{"formula": "native tungsten oxide, modeled as amorphous WO3 with 4.1 OH groups per nm², relative to amorphous SiO2 with 4.1 OH groups per nm²", "case": "initial uptake of tricarbonyl(trimethylenemethane)ruthenium after the inhibitor (dimethylamino)trimethylsilane (100 Pa; a full layer wherever it stays), precursor partial pressure 10 Pa", "xc": "transition-state theory on rev-vdW-DF2//r²SCAN+rVV10 (no better than guessing on published processes)", "remark": "this method missed its lab check on sticking probabilities; first steps on ideal surfaces, not a film's selectivity; one patch of a glass that a learned potential made; the limits are for a further step that takes 1 s or no time; the reference surface relaxed to a lower form; the slab has a lower form; this approach missed its lab check on selectivity; uptake on SiO2 is rough; uptake on oxidised W is rough", "lower limit of log10 of the uptake rate on oxidised W over that on SiO2 (150 °C)": -12.5, "lower limit of log10 of the uptake rate on oxidised W over that on SiO2 (250 °C)": -12.4, "upper limit of log10 of the uptake rate on oxidised W over that on SiO2 (150 °C)": 4.8, "upper limit of log10 of the uptake rate on oxidised W over that on SiO2 (250 °C)": 5.4}